Relaxed structures from a DFT study of the aqueous cleavage of the Si-N bond of Si(CH3)3-NHSiH3 (a cluster model of SiCN) by HO2⁻ (keeping its O-O bond); 3 further explicit waters

They can include metastable forms and fragments. Learned potentials proposed many of the starting structures.

The reactants' complex (3 C, 20 H, 1 N, 5 O and 2 Si atoms, charge -1, singlet), relaxed in B3LYP-D4 in a continuum of water:
31
pbc="F F F"
C -0.935 -1.524 1.537
Si 0.656 -1.417 0.567
C 0.697 -2.709 -0.783
C 2.123 -1.648 1.706
N 0.708 0.173 -0.193
Si 2.021 0.781 -1.144
O -1.573 0.102 -1.983
O -2.363 1.304 -1.693
O -3.024 1.288 0.801
O -0.611 2.618 1.23
O -0.805 3.357 -1.465
H -0.974 -2.471 2.101
H -1.021 -0.695 2.258
H -1.809 -1.492 0.867
H 1.628 -2.654 -1.369
H 0.634 -3.719 -0.344
H -0.151 -2.583 -1.475
H 3.073 -1.551 1.152
H 2.122 -0.894 2.51
H 2.107 -2.647 2.174
H -0.805 0.16 -1.361
H 2.715 -0.367 -1.777
H 3.015 1.543 -0.338
H 1.539 1.692 -2.214
H -0.011 3.205 -1.997
H -3.023 0.374 1.119
H -2.784 1.231 -0.195
H -0.566 2.979 0.315
H -1.467 2.13 1.223
H -1.39 2.528 -1.613
H 0.275 0.908 0.385

The products' complex (3 C, 20 H, 1 N, 5 O and 2 Si atoms, charge -1, singlet), relaxed in B3LYP-D4 in a continuum of water:
31
pbc="F F F"
C -2.392 1.9 -2.274
Si -1.362 0.93 -1.054
C -1.342 1.772 0.612
C -1.991 -0.822 -0.91
N 0.735 -1.227 1.676
Si 1.37 -2.837 1.658
O 0.173 0.958 -1.757
O 1.122 0.25 -0.873
O 1.205 -2.128 -1.949
O 2.395 0.8 2.809
O 2.292 2.183 0.381
H -2.387 1.428 -3.27
H -3.439 1.946 -1.928
H -2.025 2.934 -2.379
H -2.371 1.849 1.002
H -0.742 1.219 1.35
H -0.933 2.792 0.531
H -3.033 -0.817 -0.55
H -1.974 -1.327 -1.89
H -1.393 -1.42 -0.205
H -0.169 -1.104 2.136
H 1.416 -3.331 3.058
H 0.586 -3.824 0.863
H 2.743 -2.789 1.101
H 1.169 -1.21 -1.526
H 0.366 -2.542 -1.705
H 1.838 0.037 2.512
H 2.434 1.362 2
H 0.714 -0.73 0.771
H 3.146 2.323 -0.052
H 1.848 1.424 -0.139

An intermediate (3 C, 20 H, 1 N, 5 O and 2 Si atoms, charge -1, singlet), relaxed in B3LYP-D4 in a continuum of water:
31
pbc="F F F"
C -1.449 2.135 -0.743
Si -0.383 0.606 -0.417
C 1.388 0.683 -1.076
C -1.244 -0.962 0.221
N 0.145 1.104 1.346
Si -0.859 1.144 2.743
O -0.962 -0.214 -2.232
O -0.622 0.564 -3.421
O 2.063 -0.836 1.837
O 1.891 -2.885 0.005
O 0.569 -2.424 -2.487
H -1.865 2.213 -1.759
H -0.863 3.049 -0.546
H -2.296 2.144 -0.036
H 1.426 0.834 -2.163
H 1.952 1.496 -0.591
H 1.915 -0.257 -0.85
H -1.643 -1.625 -0.558
H -0.558 -1.547 0.853
H -2.095 -0.664 0.858
H 0.731 1.942 1.309
H -2.268 1.576 2.497
H -0.291 2.079 3.755
H -0.956 -0.198 3.382
H -1.338 1.219 -3.462
H 1.908 -1.164 2.735
H 1.359 -0.127 1.689
H 1.41 -3.598 0.451
H 1.919 -2.148 0.667
H 0.009 -1.604 -2.392
H 1.007 -2.534 -1.617
